Task: estimate the ωB97M-V/C-PCM//B3LYP-D4 result for the reaction of HOCl with GeH3(GeH3) in water to give HCl and GeH3(OGeH3) (undissociated solutes at 1 mol L⁻¹ in pure water, no explicit solvent molecules) (remark: checked against only a few measurements).
Answer: ΔG of reaction (25 °C) -259.0 kJ mol⁻¹

Q: What does LC-ωPBE-D3(BJ)/SMD//B3LYP-D4 give for the aqueous reaction HF + Ti(OH)(OSiH3)3 → SiH3(OH) + TiF(OH)(OSiH3)2 (undissociated molecules at 1 mol/L in pure water, no explicit solvent) (remark: checked against only a few measurements; the continuum hydrates HF too weakly)?
A: The ΔG of reaction (25 °C) is -30.6 kJ mol⁻¹.

Q: What does LC-ωPBE-D3(BJ)/SMD//B3LYP-D4 give for the aqueous reaction Si(CH3)2(OSiH3)(C(CH3)3) + H2O → Si(OH)(CH3)2(C(CH3)3) + SiH3(OH) (undissociated molecules at 1 mol/L in pure water, no explicit solvent) (remark: checked against only a few measurements)?
A: The ΔG of reaction (25 °C) is 11.3 kJ mol⁻¹.

Task: estimate the DLPNO-CCSD(T)/CBS//B3LYP-D4 plus ωB97M-V/SMD solvation result for the aqueous reaction H3PO4 + C6H10O3Si2 (SMILES O[Si](O)(O[SiH3])c1ccccc1) → C6H9O6PSi (SMILES O=P(O)(O)O[Si](O)(O)c1ccccc1) + SiH3(OH) (undissociated solutes at 1 mol L⁻¹ in pure water, no explicit solvent molecules) (remark: checked against only a few measurements).
Answer: ΔG of reaction (25 °C) 10.1 kJ mol⁻¹

Task: estimate the ωB97M-V/C-PCM//B3LYP-D4 result for the reaction of S(O)2(OH)(OOH) with Si(GeH3)4 in water to give H2SO4 and Si(GeH3)3(OGeH3) (undissociated solutes at 1 mol L⁻¹ in pure water, no explicit solvent molecules) (remark: checked against only a few measurements).
Answer: ΔG of reaction (25 °C) -418.0 kJ mol⁻¹

Q: What does ωB97M-V/C-PCM//B3LYP-D4 give for the aqueous reaction H3PO4 + In(OH)2(NHInF(OH)(H2O))(H2O) → P(O)(OH)2(OInF(OH)(H2O)) + In(OH)2(NH2)(H2O) (undissociated solutes at 1 mol L⁻¹ in pure water, no explicit solvent molecules) (remark: checked against only a few measurements)?
A: The ΔG of reaction (25 °C) is -34.4 kJ mol⁻¹.

Q: What does r2SCAN-D4/SMD//B3LYP-D4 give for the reaction of HF with Ge(GeH3)3(OGeH3) in water to give GeF(GeH3)3 and GeH3(OH) (undissociated solutes at 1 mol L⁻¹ in pure water, no explicit solvent molecules) (remark: checked against only a few measurements; the continuum hydrates HF too weakly)?
A: The ΔG of reaction (25 °C) is -38.9 kJ mol⁻¹.

Task: estimate the PBE0-D3(BJ)/SMD//B3LYP-D4 result for the aqueous reaction HF + Hf(OH)3(NHHfF3) → HfF4 + Hf(OH)3(NH2) (undissociated molecules at 1 mol/L in pure water, no explicit solvent) (remark: checked against only a few measurements; the continuum hydrates HF too weakly).
Answer: ΔG of reaction (25 °C) -94.6 kJ mol⁻¹

Task: estimate the r2SCAN-D4/SMD//B3LYP-D4 result for the reaction of H2O2 with Ge(OH)(OGeOH) in water to give Ge(OH)(OOH) and Ge(OH)2 (undissociated solutes at 1 mol L⁻¹ in pure water, no explicit solvent molecules) (remark: checked against only a few measurements).
Answer: ΔG of reaction (25 °C) -2.1 kJ mol⁻¹

Q: What does r2SCAN-D4/SMD//B3LYP-D4 give for the process HF + Si(OH)3(SiH(SiH3)2) → SiF(OH)3 + SiH2(SiH3)2 in the aqueous phase (undissociated solutes at 1 mol L⁻¹ in pure water, no explicit solvent molecules) (remark: checked against only a few measurements; the continuum hydrates HF too weakly)?
A: The ΔG of reaction (25 °C) is -151.4 kJ mol⁻¹.

Task: estimate the DLPNO-CCSD(T)/CBS//B3LYP-D4 plus ωB97M-V/SMD solvation result for the reaction of H2O with SiF(OH)2(GeH3) in water to give SiF(OH)3 and GeH4 (undissociated solutes at 1 mol L⁻¹ in pure water, no explicit solvent molecules) (remark: checked against only a few measurements).
Answer: ΔG of reaction (25 °C) -108.3 kJ mol⁻¹

Task: estimate the ωB97M-V/C-PCM//B3LYP-D4 result for the reaction of H2O2 with GeF2(OH)(SiH3) in water to give H2O and GeF2(OH)(OSiH3) (undissociated solutes at 1 mol L⁻¹ in pure water, no explicit solvent molecules) (remark: checked against only a few measurements).
Answer: ΔG of reaction (25 °C) -417.1 kJ mol⁻¹